Simulation summary

Ir(111) with 1.0×10¹⁴ F/cm² on its terrace, etch step *IrF3 + *F → IrF4(g) (the Ir is an adatom, and takes F from the terrace), 1.02 nm² cell by rev-vdW-DF2//r²SCAN+rVV10 (remark: not checked against measurements; a higher saddle may lie on the way; a structure isn't fully relaxed) -> activation barrier 0.81 eV, reverse barrier height referenced to the adsorbed products 0.26 eV
NiAl (110), bare, aniline adsorbed, 0.92 nm² cell by rev-vdW-DF2//r²SCAN+rVV10 (remark: not checked against measurements) -> E<sub>ads</sub> of the molecule (negative = bound) -0.98 eV